Crystal	Symmetry	Case	Functional	Remark	Result
MoCrY2CSi2	Cm, No. 8	W atom occupying a Cr lattice site (WCr), 1 in 4	HSE06	-	DOS within ~0.4 eV of EF 0.234 states/eV per atom
Bi5SbTe9	P3m1, No. 156	neutral vacancy on the Bi sublattice (VBi) (site 1 of 5), 45-atom cell, from the pure elements	r2SCAN+D3(BJ)-ATM+SOC	-	E_form 2.43 eV
AuAg2In	I-4m2	(100) surface, 6.3 Å film	HSE06	doubtful: it includes the strain energy of another functional's geometry	surface formation energy 0.82 J/m2
NbLaBa2O6	C2/m, No. 12	Bi atom occupying a Nb lattice site (BiNb), 1 in 4	r2SCAN	-	calculated width of the largest electronic gap close to EF 2.914 eV; calculated HOMO-LUMO gap 2.914 eV
MgPd2Y3	P4/mmm, No. 123	-	HSE06	-	incompressibility 61 GPa
L12 Cu3Pd	-	Sb atom occupying a Pd lattice site (SbPd), 1 in 8	SOGGA	-	DOS within ~0.4 eV of EF 0.306 states/eV per atom
Al2Mo2TaW3	Pmm2, No. 25	-	EAM (force field)	-	isotropic shear modulus μ (Hill approximation) 103.6 GPa; Young's modulus (Voigt–Reuss–Hill average) 272.6 GPa; highest Gamma-point phonon wavenumber of the calculated cell 314.4 cm-1; excess enthalpy over a mechanical mixture of Pmm2 W3Mo3Al2 and Pmm2 W3Ta3Al2 -11.64 meV atom⁻¹; VRH Poisson's ratio 0.316; aggregate compressional wave velocity VP 5.657 km s⁻¹
Sn2La2Sr	P4/mbm, No. 127	(100) surface, 9.0 Å film	LDA	-	workfunction 2.87 eV
GaIr2Ca2Si	P4mm, No. 99	neutral Si antisite on the Ga site (SiGa), 24-atom cell	rev-vdW-DF2	-	DOS within ~0.4 eV of EF 0.437 states/eV per atom
CrTi2CN2	Immm, No. 71	neutral N self-interstitial (N(i)), 30-atom cell, from the pure elements	HSE06	doubtful: it includes the strain energy of another functional's geometry	E_form 4.00 eV
perovskite UKO3	-	Mo atom occupying a U lattice site (MoU), 1 in 7	HLE16	-	net μ_spin per cell 7 Bohr magnetons; largest on-site spin moment 1.500 Bohr magnetons
CuLaSrTe3	P2_1/m, No. 11	(010) surface, 8.7 Å film	HSE06	-	mean NN distance 2.866 Å; separation of the film's two opposite outermost atomic planes 8.007 Å; shortest nearest-neighbor distance 2.554 Å
PdRhLaSi2	I-4m2, No. 119	neutral Rh antisite on the Si site (RhSi), 25-atom cell	r2SCAN	-	average nearest-neighbor outward relaxation at the defect site 0.112 Å; maximum host-atom displacement Δr_max 0.173 Å
Au3Pd8	-	(100)-cut slab, about 8 Å thick ({510} on the underlying cubic axes), with Pt for the outermost Pd	HSEsol	-	DOS within ~0.2 eV of EF 0.642 states/eV per atom
Al2Cu2Pt3Ru	Fmmm, No. 69	-	BEEF-vdW	-	DOS within ~0.4 eV of EF 0.497 states/eV per atom
Al3Co2	I4/mmm, No. 139	(001) surface, 14.1 Å film	v2-sregTM	-	calculated E_gap 0.00 eV
VNa3Br6	C2, No. 5	neutral vacancy on the Br sublattice (v(Br)) (site 2 of 3), 30-atom cell	HSE06	-	calculated HOMO-LUMO gap 0.806 eV; net μ_spin per cell 7 Bohr magnetons; largest on-site spin moment 2.622 Bohr magnetons
Ag2SiS3	P2_1/c, No. 14	-	r2SCAN	-	mean interatomic distance between silicon and its 4 nearest neighbouring atoms 2.137 Å
Mn3Ga2Al2	-	(100) film, about 8 Å thick (on the ordered crystal's own axes)	LDA+SOC	-	DOS within ~0.2 eV of EF 0.783 states/eV per atom; largest on-site spin moment 2.867 Bohr magnetons; max. abs. orbital moment on a single atom 0.027 Bohr magnetons
Ag2La3	Fmmm, No. 69	-	MACE-MPA-0 (machine-learned potential)	-	average volume per atom 29.6 Å³/atom
Y2La2Ge2O	I4/mmm, No. 139	(100) surface, 4.5 Å film	r2SCAN+D3(BJ)-ATM	-	DOS within ~0.2 eV of EF 0.861 states/eV per atom
ZnLa8	I4/mmm, No. 139	-	MACE-MPA-0 (machine-learned potential)	-	average volume per atom 33.8 Å³/atom
Pt2SnHfS8	P1, No. 1	neutral S antisite on the Pt site (SPt) (site 2 of 2), 24-atom cell, from the pure elements	LDA	doubtful: it includes the strain energy of another functional's geometry	E_form 2.22 eV
GaNiFeNb	I-4m2, No. 119	(100) surface, 3.8 Å film	mBEEF	doubtful: it includes the strain energy of another functional's geometry	surface formation energy 2.17 J/m2